Computed values

Formula  Symmetry  System  Functional  Remark  Result
low quartz (SiO2)  -  substitutional Mg impurity at the Si site adjacent to a substitutional F impurity at the O site, charge -1, atom: Mg with 3 O at 1.84 to 1.86 Å and 1 F at 2.04 Å, part of the defect  HSE06 ΔSCF on r²SCAN geometries  such values missed their lab check, which had only other elements; the frozen core may make Mg's shifts 10 to 20% too large  core-level Mg 2p binding-energy shift (relative to Mg on Si's site at charge -2) 1.91 eV
amorphous Al2O3 with 7.2 F per nm²  -  surface F atom (bonded to Al, and to Si of the adsorbate; 0.1 Å below the adsorbate-free surface's top heavy atom) beside reacted SiF4 (split into F3Si (on Al, F and O) and F (on Al)), coverage 0.90 per nm²  HSE06 ΔSCF on r²SCAN+rVV10 geometries  its lab check passed, but had no case like this; one small patch, and a learned potential made the glass; the surface is metastable, as it has a lower form; other products may be lower  core-level F 1s binding energy (from the vacuum level of the adsorbate-free surface, calibrated to one measured line) 693.15 eV
the gas-phase ion-pair formation e⁻ + nPrSH → CH3CH2CH2S⁺ (rearranged) + H⁻ + e⁻  -  parent molecule: 1-propanethiol  PBE0-D3(BJ)//ωB97X-D3(BJ)  not checked against measurements  thermochemical threshold energy at 0 K 9.85 eV
AuAl2  No. 225  bound F–vacancy pair, with the vacancy on the Au site,, F coordination: 2 Al, incl. E_f(V_Au) vs. elemental Au, F source: F2 gas  RPBE on rescaled r²SCAN geometries  not checked against measurements  solution energy (without zero-point energy) -0.50 eV; solution energy (with zero-point energy from r2SCAN) -0.48 eV